First-principles data

At the ωB97M-V//ωB97X-D3(BJ) level, the gas-phase dissociation LaOCl⁺ → LaCl + O⁺ (remark: not checked against measurements; a ground state's spin is unsure; spin-contaminated) shows a dissociation energy at 0 K of 12.53 eV.

At the ωB97M-V//ωB97X-D3(BJ) level, the gas-phase dissociation ZnMe2(PMe3)⁺ → ZnMe(PMe3)⁺ + CH3 (remark: not checked against measurements) shows a dissociation energy at 0 K of 0.32 eV.

According to ωB97M-V//ωB97X-D3(BJ), the gas-phase dissociation i-C4H10⁺ → iBu + H⁺ (parent molecule: isobutane) (remark: not checked against measurements) has a dissociation energy at 0 K of 7.53 eV.

According to ωB97M-V//ωB97X-D3(BJ), the gas-phase dissociation TaPhF4⁻ → TaPhF3⁻ + F (remark: not checked against measurements) has a dissociation energy at 0 K of 5.91 eV.